DFT results

compound; theory; remark; barrier along the proposed path, relative to the separately adsorbed reactants [eV]
HI* + O* → OH* + I* step on the Al-terminated (100) facet of NiAl; optB88-vdW//rev-vdW-DF2; "the same calculation in rev-vdW-DF2 missed its lab check; probably too high; no saddle, as the path falls straight to the products; the top lies below the separated reactants or products"; -0.17